| Compound | Symmetry | Case | Theory | Remark | Result |
|---|---|---|---|---|---|
| diamond cubic Si | - | substitutional Fe dopant, most stable geometry for each charge state | HSE06 | the spin is unsure | relaxation volume in charge state 0 2.3 Å³; min. slope of formation energy vs. (001) biaxial tensile strain across orientational variants of the defect, charge 0 -41 meV/%; max. slope of formation energy vs. (001) biaxial tensile strain across orientational variants of the defect, charge 0 29 meV/%; strain derivative of the defect formation energy for uniaxial stress along [110] (tensile strain positive), charge state 0, minimum over defect orientations -33 meV/%; highest slope of formation energy vs. tensile strain among defect orientations, uniaxial stress along [110], charge 0 59 meV/% |
| SiC | F-43m | substitutional Ti on the Si site at the (111) intrinsic stacking fault, charge state 0 | r2SCAN (VASP) | - | defect relaxation volume away from the fault, in the bulk-like region 5.4 Å³ |
| monoclinic ZrO2 | P21/c | Si on Zr's site, in its lowest form at each charge | r2SCAN | not checked against measurements | relaxation volume in charge state 0 3.5 Å³; strain derivative of the formation energy in charge state 0 under tensile biaxial strain in the (001) plane 141 meV/%; strain coefficient of the formation energy for uniaxial stress along [100], tension positive, charge state q = 0 12 meV/% |
| alpha-quartz SiO2 | P3221 | Pb replacing Si, most stable geometry for each charge state | HSE06 | not checked against measurements | relaxation volume for q = -1, E_F at the VBM 30.2 Å³; V_rel (q = -1, E_F = CBM) 13.4 Å³ |
| baddeleyite-type HfO2 | - | Sc replacing Hf, most stable geometry for each charge state | HSE06 | not checked against measurements | relaxation volume for q = -1, E_F at the VBM 0.6 Å³; V_rel (q = -1, E_F = CBM) 0.6 Å³; formation energy shift per percent of tensile biaxial (001) strain, q = -1, at E_F = E_V -36 meV/%; slope of defect formation energy vs. tensile strain, uniaxial stress along [100], charge -1, Fermi level at the valence band edge -42 meV/% |
| diamond (C) | - | substitutional Sb dopant, most stable geometry for each charge state | DD-r2SCAN | - | relaxation volume in charge state 0 17.7 Å³; strain derivative of the formation energy in charge state 0 under tensile biaxial strain in the (001) plane -923 meV/%; strain derivative of the defect formation energy for uniaxial stress along [110] (tensile strain positive), charge state 0, minimum over defect orientations -520 meV/%; highest slope of formation energy vs. tensile strain among defect orientations, uniaxial stress along [110], charge 0 -394 meV/% |
| wurtzite GaN | P63mc | Ag replacing Ga, most stable geometry for each charge state | DD-r2SCAN | not checked against measurements | relaxation volume for q = -2, E_F at the VBM 9.7 Å³; V_rel (q = -2, E_F = CBM) -2.3 Å³; formation energy shift per percent of tensile biaxial (001) strain, q = -2, at E_F = E_V -133 meV/%; slope of defect formation energy vs. tensile strain, uniaxial stress along [100], charge -2, Fermi level at the valence band edge -45 meV/% |
| Au | Fm-3m | substitutional Al on the Au site at the (111) intrinsic stacking fault | r2SCAN (VASP) | - | defect relaxation volume away from the fault, in the bulk-like region -2.8 Å³ |
| sapphire (Al2O3) | - | H interstitial, most stable geometry for each charge state | r2SCAN | not checked against measurements | relaxation volume for q = +1, E_F at the VBM 3.2 Å³; V_rel (q = +1, E_F = CBM) 11.2 Å³; formation energy shift per percent of tensile biaxial (001) strain, q = +1, at E_F = E_V 19 meV/%; minimum ∂E_form/∂ε over orientations, uniaxial tension along [100] with lateral relaxation, charge state +1, Fermi level at E_v -23 meV/%; formation energy change per unit tensile strain under [100] uniaxial stress, highest value over orientations, q = +1, E_F at the valence band maximum 29 meV/% |
| InGaZnO4 | P2/m | O–W complex (O_i–W_In), ordered cation arrangement, most stable geometry at each charge q | r2SCAN | not checked against measurements | relaxation volume for q = +3, E_F at the VBM 15.6 Å³; V_rel (q = +3, E_F = CBM) 25.1 Å³; formation energy shift per percent of tensile biaxial (001) strain, q = +3, at E_F = E_V 201 meV/%; slope of defect formation energy vs. tensile strain, uniaxial stress along [100], charge +3, Fermi level at the valence band edge -11 meV/% |
| beta-Si3N4 | P63/m | B on Si's site next to O on N's site, in its lowest form at each charge | r2SCAN | not checked against measurements | relaxation volume in charge state 0 -4.4 Å³; strain derivative of the formation energy in charge state 0 under tensile biaxial strain in the (001) plane 17 meV/%; strain derivative of the defect formation energy for uniaxial stress along [100] (tensile strain positive), charge state 0, minimum over defect orientations -45 meV/%; highest slope of formation energy vs. tensile strain among defect orientations, uniaxial stress along [100], charge 0 77 meV/% |
| wurtzite AlN | - | Li replacing Al, most stable geometry for each charge state | r2SCAN | not checked against measurements | relaxation volume for q = -2, E_F at the VBM 3.8 Å³; V_rel (q = -2, E_F = CBM) -9.7 Å³; formation energy shift per percent of tensile biaxial (001) strain, q = -2, at E_F = E_V -308 meV/%; slope of defect formation energy vs. tensile strain, uniaxial stress along [100], charge -2, Fermi level at the valence band edge -110 meV/% |